PBEsol gives a selenium-on-oxygen substitution (SeO) (site 2 of 2) in monoclinic gold(III) phosphate [C2/c, no. 15] (dopant: Se, 6.25%) a lattice constant a of 7.394 Å, a lattice constant b of 6.725 Å, a lattice constant c of 7.648 Å, a mean distance from the doped site to its nearest neighbour of 2.191 Å and a change in volume per atom of 7.636 %. LDA gives a 2D form of monoclinic P2 Pd1 S6 [C2, no. 5] (layer number N = 1) a hole mass (harmonic mean over directions) of 0.635 m_e.